Computed values

| compound | space group | method | result |
|---|---|---|---|
| Sr$_2$GaTaO$_6$ | R$\bar{3}$ | r2SCAN meta-GGA | net magnetic moment μ 0.00 μ_B/atom |
| CsRbK$_2$O$_2$ | Pmn2$_1$ | r2SCAN meta-GGA | V/N 22.7 A^3/atom |
| RbMg$_4$Sb$_3$ | P4/mmm | HSE06 hybrid DFT | computed bandgap energy 1.35 eV |
| SrGdVO$_4$ | I4mm | r2SCAN meta-GGA | computed bandgap energy 0.00 eV |